Formula  Symmetry  System  Theory  Mean outward shift of the defect site's first shell of neighbours [Å]  Largest shift of a host atom [Å]
trigonal ordered Mg₀.₅Cd₀.₅Se  P3m1  neutral cadmium monovacancy (site 1 of 3), 48-atom cell  r2SCAN meta-GGA  -0.162  0.285
CsBiSTe  R3m  neutral Cs vacancy, 28-atom cell  r2SCAN meta-GGA  0.049  0.135
trigonal RaAs₂O₆  P-31m  neutral oxygen monovacancy, 27-atom cell  HSE06 hybrid DFT  -0.040  0.247
BaAl2Se2Te2  Cccm  neutral Al vacancy, 28-atom cell  HSE06 hybrid DFT  -0.193  1.536
cubic NbFeCo₄ intermetallic  F-43m  neutral niobium monovacancy, 24-atom cell  r2SCAN meta-GGA  -0.053  0.091
trigonal CoAl₆Ge₂ (cobalt aluminum germanide)  P31m  neutral germanium monovacancy, 27-atom cell  r2SCAN meta-GGA  -0.098  0.175
tetragonal CeScSb (cerium scandium antimonide)  I4/mmm  neutral scandium monovacancy, 30-atom cell  DFT (PBEsol)  -0.168  0.508
hexagonal La₂PdAs₂ (lanthanum palladium arsenide)  P6₃/mmc  neutral lanthanum antisite on the palladium site, 30-atom cell  r2SCAN meta-GGA  0.071  0.338
hexagonal TiCu₂Al intermetallic  P6₃/mmc  neutral titanium antisite on the aluminum site, 32-atom cell  r2SCAN meta-GGA  0.015  0.042
trigonal IrAg₂CuAl₄ intermetallic  P3m1  neutral silver antisite on the aluminum site (next to 3 Ir), 32-atom cell  r2SCAN meta-GGA  0.031  0.292
tetragonal NbMoPt₁₄ intermetallic  P4/mmm  neutral platinum monovacancy (site 5 of 5), 32-atom cell  r2SCAN meta-GGA  -0.066  0.102
monoclinic Na₂BiInSe₄ (sodium bismuth indium selenide)  P2/m  neutral sodium monovacancy (site 2 of 2), 32-atom cell  r2SCAN meta-GGA  0.018  0.066